DFT results

SnPd2Ca (P6_3/mmc) / PBEsol / lowest optical phonon at the zone centre (negative if imaginary) 56.56 cm⁻¹
Zn2Pd3Ti (P4/mmm) / PET-OMat-S (machine-learned potential) / lowest optical phonon at the zone centre (negative if imaginary) 78.05 cm⁻¹
RuV11 (Immm) / PBEsol / lowest optical phonon at the zone centre (negative if imaginary) 162.0 cm⁻¹
Ag2Ca3Ge4 (C2/m) / MACE-MPA-0 (machine-learned potential) / lowest optical phonon at the zone centre (negative if imaginary) 31.33 cm⁻¹
Sc5Ru4In (P4/mmm) / PET-MAD-S 1.6 (machine-learned potential) / lowest optical phonon at the zone centre (negative if imaginary) 47.56 cm⁻¹
Ga2InTeSe2 (Cm) / MACE-MPA-0+D3(BJ) (machine-learned potential) / lowest optical phonon at the zone centre (negative if imaginary) 43.25 cm⁻¹
SnInSb (P3m1) / SevenNet-l3i5 (machine-learned potential) / lowest optical phonon at the zone centre (negative if imaginary) 61.35 cm⁻¹
Sc2YSb3 (I4/mmm) / SevenNet-0 (machine-learned potential) / lowest optical phonon at the zone centre (negative if imaginary) 36.42 cm⁻¹
Sc3RuPt2 (P4/mmm) / PET-OMAD-S (machine-learned potential) / lowest optical phonon at the zone centre (negative if imaginary) 74.67 cm⁻¹
Sn3PtRu2Mg3 (P-62m) / PBEsol / lowest optical phonon at the zone centre (negative if imaginary) 93.12 cm⁻¹
Ni5Fe4 (Immm) / PBEsol / lowest optical phonon at the zone centre (negative if imaginary) -59.51 cm⁻¹
WTiO3 (C2/m) / PBEsol / lowest optical phonon at the zone centre (negative if imaginary) 132.1 cm⁻¹
SnCu2SSe2 (Cmc2_1) / PET-OMat-S (machine-learned potential) / lowest optical phonon at the zone centre (negative if imaginary) 39.21 cm⁻¹
Au4La (I4/mmm) / PBEsol / lowest optical phonon at the zone centre (negative if imaginary) 14.62 cm⁻¹
Zn6CaSr5 (Cmmm) / PBEsol / lowest optical phonon at the zone centre (negative if imaginary) 43.95 cm⁻¹
In2GeS (I-42d) / PET-OMAD-S (machine-learned potential) / lowest optical phonon at the zone centre (negative if imaginary) 44.33 cm⁻¹
ScTi3 (Cmcm) / MACE-MPA-0 (machine-learned potential) / lowest optical phonon at the zone centre (negative if imaginary) 109.3 cm⁻¹
Zn4Cr (I4/m) / MACE-MPA-0 (machine-learned potential) / lowest optical phonon at the zone centre (negative if imaginary) 88.60 cm⁻¹
Au3Ca2Sr (P4/mmm) / PET-MAD-S 1.6 (machine-learned potential) / lowest optical phonon at the zone centre (negative if imaginary) 44.97 cm⁻¹
NiZrHf2 (Pnma) / PET-OMat-S (machine-learned potential) / lowest optical phonon at the zone centre (negative if imaginary) 53.83 cm⁻¹
Al2In3Ti3 (P-62m) / PET-OMat-S (machine-learned potential) / lowest optical phonon at the zone centre (negative if imaginary) 75.59 cm⁻¹
CoRh2Fe (I-4m2) / PBEsol / lowest optical phonon at the zone centre (negative if imaginary) 175.5 cm⁻¹
NbV2Ga2 (C2/m) / PBEsol / lowest optical phonon at the zone centre (negative if imaginary) 157.9 cm⁻¹
Cu7Ag (P4/mmm) / EAM (force field) / lowest optical phonon at the zone centre (negative if imaginary) 63.33 cm⁻¹
InRh2Y2 (Immm) / SevenNet-l3i5 (machine-learned potential) / lowest optical phonon at the zone centre (negative if imaginary) 79.63 cm⁻¹
In6Au2Pd (Immm) / PBEsol / lowest optical phonon at the zone centre (negative if imaginary) 46.20 cm⁻¹
PtTi2 (I4/mmm) / PET-MAD-S 1.6 (machine-learned potential) / lowest optical phonon at the zone centre (negative if imaginary) 148.3 cm⁻¹
BiGa3 (P6_3/mmc) / r2SCAN (remark: doubtful: it relaxed to a cell whose proportions differ from the given one's by over 8%) / lowest optical phonon at the zone centre (negative if imaginary) -38.68 cm⁻¹
Zn2Hg3Te5 (I-4m2) / MACE-MPA-0 (machine-learned potential) / lowest optical phonon at the zone centre (negative if imaginary) 24.41 cm⁻¹
WTa2Zr2C5 (C2/m) / PBEsol / lowest optical phonon at the zone centre (negative if imaginary) 43.22 cm⁻¹
HgCu2GeS2Te2 (Fmm2) / r2SCAN / lowest optical phonon at the zone centre (negative if imaginary) 18.05 cm⁻¹
InCu3Ag2 (Cm) / PBEsol / lowest optical phonon at the zone centre (negative if imaginary) 65.57 cm⁻¹